First-principles data

Crystal	Symmetry	System	Functional	Surface energy averaged over both terminations [J m-2]	Mean direction-averaged surface stress (tensile positive) [N/m]
YAl7N8	Cm	(110) surface, ending in YAl over N and, on the other side, ending in 2 Al over N	r2SCAN	2.50	1.2
ScZrIn2	P4/mmm	(001) surface, ending in Sc over In and, on the other side, ending in In over Zr	r2SCAN	1.58	-0.2
Sr4BiAsO	I4mm	(101) surface, ending in Sr over As and, on the other side, ending in SrO over Sr	r2SCAN+rVV10	0.75	0.4
Al8Cu4Nd	I4/mmm	(100) face, terminated by a half layer of Al over Al and 4 Cu and, on the other side, terminated by a half layer of Al over NdAl4	r2SCAN	1.18	2.2
antiperovskite Co4N	-	(111) face, terminated by N over 4 Co and, on the other side, terminated by 4 Co over N	r2SCAN	2.02	2.3
Cu7Si	Fm-3m	(110) face, terminated by 2 Cu (out of Cu3Si) over 4 Cu and, on the other side, terminated by CuSi (out of Cu3Si) over 4 Cu	r2SCAN	1.71	2.0
Ba2SrPt	Pnna	(010) surface, ending in Sr over Ba and, on the other side, ending in Ba over Pt	r2SCAN	0.42	0.1
BeCdSn2P4	I-4	(121) surface, ending in Sn over P and, on the other side, ending in P over Sn	r2SCAN	0.78	0.4
TiZr2Te6	C2/m	(10-1) face, terminated by Te over Zr and, on the other side, terminated by Te over Ti	r2SCAN+rVV10	0.37	0.1
AgCu7	Fm-3m	(110) face, terminated by 4 Cu over Cu3Ag and, on the other side, terminated by Cu3Ag over 4 Cu	r2SCAN	1.61	1.7
TiW3	P4/mmm	(100) surface, ending in 2 W over TiW and, on the other side, ending in TiW over 2 W	r2SCAN	3.05	4.2
La2Pd2AsPO2	P4mm	(101) surface, ending in La over PdO and P and, on the other side, ending in La over PdO and As	r2SCAN	0.92	0.4
ScCo6Ge4	P-6m2	(0001) surface, ending in ScCo3Ge over Co3Ge3 and, on the other side, ending in Co3Ge3 over ScCo3Ge	r2SCAN	1.94	1.1
Al4IrNiSc2	Amm2	(102) face, terminated by Sc over Al	r2SCAN	1.76	0.8
SnIn2PdIr2Y3	Amm2	(011) face, terminated by Sn over Ir and, on the other side, terminated by YPdIn over In	r2SCAN	1.31	1.1
FeZnF4	Cmmm	(110) face, terminated by F over Zn and, on the other side, terminated by F over Fe	r2SCAN+U	0.69	1.0
Al2Ca3As4	C2/c	(001) face, terminated by a half layer of Ca over Al	r2SCAN	0.69	0.1
Fe3Ge	Pm-3m	(100) face, terminated by 2 Fe over FeGe and, on the other side, terminated by FeGe over 2 Fe	r2SCAN	2.08	2.3
V2GaO5	P-1	(010) face, terminated by 2 O over 2 O and 2 Ga and, on the other side, terminated by 2 O over V2O2	r2SCAN	1.14	1.0
Cu5Si	P-62m	(10-10) face, terminated by CuSi over 2 Cu and, on the other side, terminated by 2 Cu over 2 Cu	r2SCAN	1.58	1.7
Fe11Si5	Pm-3m	(110) face, terminated by Fe6Si2 over Fe5Si3 and, on the other side, terminated by Fe5Si3 over Fe6Si2	r2SCAN	1.93	0.0
Ni5La2C3	P4/mbm	(110) face, terminated by a half layer of Ni over C and, on the other side, terminated by a half layer of Ni over La	r2SCAN	2.03	2.1
IrCuSiS4	Imma	(101) face, terminated by Si over Cu and, on the other side, terminated by Cu over 3 S	r2SCAN	0.87	-0.2
Y3Ge7	Cmmm	(010) face, terminated by a half layer of Ge over Y and, on the other side, terminated by a half layer of Ge over YGe	r2SCAN	0.80	1.6